Crystal  Case  Method  Remark  Zero-point contribution to ΔE_rxn to the separated products [eV]
Ru(0001) with 1.0 Cl per nm² on its terrace  etch step *RuOCl + *Cl → RuOCl2(g) (the Ru is an adatom, and takes Cl from the terrace), 1.01 nm² cell  r2SCAN+rVV10  the open-shell product is less sure  -0.04